Formula  Space group  Method  Remark  Result
CaZnC2O6  R-3  r2SCAN meta-GGA  -  effective mass of electrons 1.05 m₀
RhPtTi2  P4/mmm  PET-OMat-S (machine-learned potential)  -  formation enthalpy -0.8 eV atom⁻¹
Al3N2P  P3m1  DFT (PBE)  doubtful: it includes the strain energy of another functional's geometry  formation enthalpy -0.9 eV atom⁻¹
RbLiO  P4/nmm  GW (G0W0@PBE)  -  calculated energy band gap 2.2 eV